Computed values

compound  symmetry  case  theory  remark  result  measured
Cu5Ni  P2/m  -  EAM (force field)  -  volume 11.7 Å³ per atom  -
AlB2-type Ga2Dy  -  -  DFT (PBE)  -  density of states within about 0.2 eV of the Fermi level 3.651 states/eV per atom; mean Fermi velocity 0.857 10⁵ m/s; spin polarisation near the Fermi level -87.13 %; largest spin moment on one atom 4.610 μB  ordered moment = 7.5 μB (for Dy, 4.2 K)
ordered Ga0.5Al0.5N(110) surface  P4/mmm  6.2 Å thick film  PBE0@PBE  -  electron affinity 3.08 eV  -
ordered Sc0.4Ga0.2Al0.4N  Imm2  -  AM05  -  electron effective mass 0.95 electron masses  -
PdNiGeSi  Pm  neutral Ni vacancy (site 2 of 2), 32-atom cell  DFT (PBEsol)  -  mean outward shift of the defect site's first shell of neighbours -0.052 Å; largest shift of a host atom 0.156 Å  -
LaSi2TaO8(100) surface  I-4m2  6.9 Å thick film  SevenNet-0+D3(BJ) (machine-learned potential)  -  surface energy 0.70 J/m²  -
PbO (lead(II) oxide)  Pmn21  isolated sheet, layer count 4  PBE+D3(BJ)  -  ionization energy 4.56 eV  -
ordered Ga0.5Al0.5Sb0.25As0.75  P3m1  -  DFT (r2SCAN)  doubtful: it includes the strain energy of another functional's geometry  energy of mixing from GaAlSb2 and GaAlAs2 in the P3m1 structure 19.60 meV/atom  -
PtZrSe3Te  P3m1  substitutional Bi on the Te site (Bi_Te), substituted fraction x = 1/4  rev-vdW-DF2  -  density of states within about 0.4 eV of the Fermi level 0.373 states/eV per atom  -
RuCu2Al6  P-3m1  Pd substituting for Cu, 1 in 8  DFT (PBEsol)  -  density of states within about 0.4 eV of the Fermi level 0.386 states/eV per atom  -
Si7C  P-43m  -  DFT (PBEsol)  -  density of states within about 0.4 eV of the Fermi level 0.100 states/eV per atom  -
Co5Fe2  C2/m  -  MACE-MPA-0 (machine-learned potential)  without LO-TO splitting  highest zone-center phonon 228 cm⁻¹  -
CdHgSSe  P3m1  -  MACE-MPA-0+D3(BJ) (machine-learned potential)  without LO-TO splitting  highest zone-center phonon 237 cm⁻¹  -
Ge2Si  P3m1  substitutional In on the Ge site (In_Ge) (site 6 of 8), doped with 3.12% indium  DFT (PBE)  -  lattice constant a 4.018 Å; lattice constant c 19.64 Å; mean distance from the doped site to its 4 nearest neighbours 2.561 Å; change in volume per atom 0.973 %  -
ordered In0.4Ga0.6As  C2  -  DFT (PBEsol)  -  shortest distance between two atoms 2.464 Å  -
rock-salt lead selenide(110) surface  -  8.8 Å thick film  DFT (PBE)  -  ionization energy 4.71 eV  -
PtFe3  -  (111) film, about 8 Å thick, with Au for the outermost Pt  DFT (r2SCAN)  -  computed band gap 0.00 eV  -
In2S2Se  Cc  substitutional Br on the S site (Br_S) (site 2 of 2), doped with 25% bromine  DFT (PBEsol)  doubtful  density of states within about 0.4 eV of the Fermi level 0.317 states/eV per atom  -
TiN (titanium nitride)  Immm  neutral N vacancy (V_N), biaxially strained by +1% in the (110) plane, cell of 32 atoms  DFT (PBEsol)  -  mean outward shift of the defect site's first shell of neighbours 0.098 Å; largest shift of a host atom 0.105 Å  -
Pb2STe  R-3m  (11-20) surface, 8.7 Å film  hybrid DFT (HSE06)  -  computed band gap 1.64 eV  -
Al  Fm-3m  (001) surface, 16.1 Å film  DFT (LDA)  -  work function 4.42 eV  work function = 4.41 eV (fcc, (001) face)
Cu5Pt3Co4  Pmm2  -  DFT (r2SCAN)  -  magnetic moment 0.71 μB per atom  -
PbSiGe2  R3m  -  PET-MAD-S 1.6 (machine-learned potential)  -  formation energy 0.22 eV per atom  -
Mg2Zn2Cd2SSe5  P3m1  -  DFT (PBEsol)  doubtful: it includes the strain energy of another functional's geometry  energy of mixing from Mg2Zn4SSe5 and Mg2Cd4SSe5 in the P3m1 structure 19.34 meV/atom  -
ordered Mg0.5Zn0.5O(100) surface  Pmn21  6.5 Å thick film  DFT (PBE)  -  computed band gap 2.23 eV  Mg0.5Zn0.5O (alloy): band gap = 4.5 eV (film)
ilmenite cadmium metastannate(11-20) surface  R-3  11.0 Å thick film  DFT (r2SCAN)  -  electron affinity 5.50 eV  -
Hg2SeTe  R3m  neutral Te vacancy, 28-atom cell, from the pure elements  PET-MAD-S 1.6 (machine-learned potential)  -  formation energy 1.42 eV  -
NiAs-type zirconium monotelluride(10-10) surface  P63/mmc  9.6 Å thick film  DFT (PBEsol)  -  density of states within about 0.2 eV of the Fermi level 0.792 states/eV per atom  -
GaCu2BS4(100) surface  I-4  10.2 Å thick film  PBE+D3(BJ)  -  computed band gap 0.99 eV  -
ordered Sb2Se1.5Te1.5  Pm  isolated sheet, layer count 3  hybrid DFT (HSE06)  -  computed band gap 0.41 eV  bulk Sb2Se1.5Te1.5 (alloy): optical gap = 0.09 eV (optical properties)
Zr2N(100) surface  P42/mnm  13.4 Å thick film  DFT (LDA)  -  density of states within about 0.2 eV of the Fermi level 0.830 states/eV per atom  -
WAu3  Fm-3m  -  DFT (r2SCAN)  -  mean distance to the nearest neighbour 2.804 Å; lattice constant a 6.475 Å; mean distance from Au to its 8 nearest neighbours 2.804 Å; mean distance from W to its 8 nearest neighbours 2.804 Å  -